DFT results

formula	symmetry	case	method	remark	result	experiment
Zr₂SSeTe₂	Pm	two-dimensional (2D) nanosheet, 4L	DFT (LDA)	-	work function 5.1 eV	-
ZnAgY$_4$ (110) surface	P4/mmm	film thickness 5.0 Å	HLE17	-	density of states within about 0.2 eV of the Fermi level 1.312 states/eV per atom	-
Hf2SeTe3	P-3m1	-	MACE-MPA-0+D3(BJ) (machine-learned potential)	-	volume 28 Å³ per atom	-
TaK$_7$As$_4$	Pmn2$_1$	neutral vacancy on the K sublattice (V$_\text{K}$) (9-fold site), 24-atom supercell, elemental reference states	DFT (r2SCAN)	-	formation energy 1.1 eV	-
V2MoMn	P4/mmm	neutral V-on-Mn antisite, 32-atom cell	HSEsol	-	density of states within about 0.4 eV of the Fermi level 0.489 states/eV per atom	-
RuZr$_4$N$_2$	Cmcm	S incorporated on the N sublattice (S$_\text{N}$), 1 of 8 replaced	PET-MAD-S 1.6 (machine-learned potential)	-	substitution energy 1.0 eV	-
ZnCuTe$_2$ (11$\bar{2}$0) surface	P3m1	film thickness 6.2 Å	hybrid DFT (HSE06)	-	density of states within about 0.2 eV of the Fermi level 0.398 states/eV per atom	-
TeSe$_2$	C2	ultrathin sheet, 2L	SCAN+rVV10	-	electron affinity 4.0 eV	-
GaAl3N3P	Cm	neutral N vacancy (site 6 of 6), 32-atom cell	r2SCAN+D4	-	calculated gap between filled and empty levels 0.000 eV	-
kesterite ZnCu$_2$GeTe$_4$	-	Cl incorporated on the Te sublattice (Cl$_\text{Te}$), 1 of 16 replaced	DFT-PBEsol	-	substitution energy -0.3 eV	-
Ti2Ir2Co2ZnIn	P-4m2	-	DFT (LDA)	-	density of states within about 0.4 eV of the Fermi level 0.598 states/eV per atom; spin polarisation near the Fermi level 16.72 %; largest spin moment on one atom 0.446 μB	-
TaV3Pt8Ni4	I222	-	DFT (r2SCAN)	-	formation energy -0.5 eV per atom	-
La$_6$GeSe$_5$	C2/m	-	DFT (r2SCAN)	-	volume 29 Å³ per atom	-
Ga$_3$In$_4$P$_7$	Cm	neutral vacancy on the In sublattice (V$_\text{In}$) (site 1 of 4), 42-atom supercell, elemental reference states	DFT (r2SCAN)	-	formation energy 4.4 eV	-
CaAsP$_2$	P$\bar{1}$	-	PET-OMAD-S (machine-learned potential)	-	bulk modulus 51 GPa	-
CaZn7O8	P3m1	-	DD-r2SCANH	-	calculated widest gap near the Fermi level 3.336 eV; calculated gap between filled and empty levels 3.336 eV	-
W2MoSe2Te4	P-6m2	Fe substituting for Mo, 1 in 4	MACE-MPA-0 (machine-learned potential)	doubtful: it includes the strain energy of another functional's geometry	substitution energy 1.9 eV	-
MgCN$_2$	R$\bar{3}$m	-	BLYP	-	calculated smallest direct gap 4.778 eV	-
Au$_2$NiSc$_3$	P4/mmm	Cu incorporated on the Ni sublattice (Cu$_\text{Ni}$), 1 of 4 replaced	r2SCAN+rVV10	-	density of states within about 0.4 eV of the Fermi level 0.696 states/eV per atom	-
W3Mo3Ni2	P4mm	-	DFT (LDA)	-	density of states within about 0.4 eV of the Fermi level 0.863 states/eV per atom	-
Ti3Nb3Ge2Si	P-62m	-	DFT-PBEsol	-	bulk modulus 176 GPa	-
Ni$_2$W (10$\bar{1}$0) surface	P6/mmm	film thickness 10.5 Å	DFT-PBEsol	-	work function 4.9 eV	-
RuIn2	P4/mmm	neutral In-on-Ru antisite, 24-atom cell, In-rich	MACE-MPA-0 (machine-learned potential)	-	formation energy 1.4 eV	-
Al$_5$Ni	-	(110) thin film, about 8 Å thick, with copper in place of the outermost aluminum	DFT-PBEsol	-	work function 4.5 eV	-
InGaAlN3	Cc	Hg substituting for In, 1 in 6	DFT-PBEsol	-	substitution energy 3.4 eV	-
YLaSeS	R3m	-	DFT (r2SCAN)	-	formation energy -2.3 eV per atom	-
beta-Y$_2$Si$_2$O$_7$	-	Au incorporated on the Si sublattice (Au$_\text{Si}$), 1 of 6 replaced	hybrid DFT (HSE06)	-	calculated widest gap near the Fermi level 2.338 eV; calculated gap between filled and empty levels 1.985 eV; net spin moment of the cell 1 μB; largest spin moment on one atom 0.595 μB	-
Zn$_3$Cd$_2$S$_4$Se	I$\bar{4}$m2	-	N12	-	calculated smallest direct gap 1.648 eV	-
Ga$_2$Cu$_4$AuAgTe$_8$	Imm2	-	MACE-MPA-0 (machine-learned potential)	-	transverse speed of sound in a polycrystal 1.533 km/s; elastic Debye temperature 167.8 K	-
ZnZr$_2$HfP	Cmc2$_1$	-	PET-OMAD-S (machine-learned potential)	-	formation energy -0.7 eV per atom	-
In$_2$Pt	Fm$\bar{3}$m	-	BLYP	-	density of states within about 0.4 eV of the Fermi level 0.427 states/eV per atom	-
PtLa (110) surface	Fm$\bar{3}$m	film thickness 4.2 Å	sX-LDA	-	calculated band gap 0.0 eV	bulk PtLa (Cmcm): band gap 0 eV (a metal, no gap)